Simulation summary

trigonal nickel(II) metaphosphate (NiP2O6) (space group P-31m, trigonal), neutral V_O defect, 27-atom simulation cell, with respect to the elemental phases | r²SCAN (remark: not the ground state; doubtful: it includes the strain energy of another functional's geometry) | ΔE_f 5.52 eV
SnSiGe2 (space group Pmn21), neutral Sn vacancy, 32-atom cell | GGA-PBEsol | density of states within about 0.4 eV of the Fermi energy 0.246 states/eV per atom